Calculated properties

When hydroxylated rutile SnO2(110), with 4.7 terminal OH and 4.7 bridging OH per nm², after replacing 4.7 OH per nm² by Cl (1.29 nm² cell) is calculated with r2SCAN+rVV10 (remark: sensitive to the slab's thickness), the initial-state mean Bader charge of the surface tin atoms that go on to bond 1 added Cl is 2.60 e, the q_Sn from Bader analysis, averaged over surface Sn with 1 bonded added Cl, after modification is 2.53 e, the average initial length of the Sn–O back bonds left unbroken by the modification, for surface Sn atoms that bond to 1 added Cl is 2.078 angstrom and the final mean length of surviving Sn–O back bonds at surface Sn coordinated by 1 added Cl is 2.076 angstrom.

When HCl-covered rutile TiO2(110) (5.2 HCl/nm², initially bare) (1.15 nm² cell) is calculated with r2SCAN+rVV10 (remark: a rebuilt layer, which a real surface needn't reach; sensitive to the slab's thickness), the initial-state mean Bader charge of the surface titanium atoms that go on to bond 1 added Cl is 2.33 e, the q_Ti from Bader analysis, averaged over surface Ti with 1 bonded added Cl, after modification is 2.32 e, the average initial length of the Ti–O back bonds left unbroken by the modification, for surface Ti atoms that bond to 1 added Cl is 1.961 angstrom and the final mean length of surviving Ti–O back bonds at surface Ti coordinated by 1 added Cl is 1.951 angstrom.

When initially bare monoclinic HfO2(-111), after replacing 3.1 O per nm² by 2 Br each (1.31 nm² cell) is calculated with r2SCAN+rVV10, the initial-state mean Bader charge of the surface hafnium atoms that go on to bond 1 added Br is 2.69 e, the q_Hf from Bader analysis, averaged over surface Hf with 1 bonded added Br, after modification is 2.66 e, the average initial length of the Hf–O back bonds left unbroken by the modification, for surface Hf atoms that bond to 1 added Br is 2.149 angstrom and the final mean length of surviving Hf–O back bonds at surface Hf coordinated by 1 added Br is 2.127 angstrom.

We ran r2SCAN+rVV10 on F-covered InP(110) at a coverage of 12.2 F atoms/nm², starting from the clean surface (1.47 nm² cell) (remark: a rebuilt layer, which a real surface needn't reach) and found that its initial-state mean Bader charge of the surface indium atoms that go on to bond 2 added F is 0.90 e, its q_In from Bader analysis, averaged over surface In with 2 bonded added F, after modification is 1.36 e, its average initial length of the In–P back bonds left unbroken by the modification, for surface In atoms that bond to 2 added F is 2.544 angstrom and its final mean length of surviving In–P back bonds at surface In coordinated by 2 added F is 2.546 angstrom.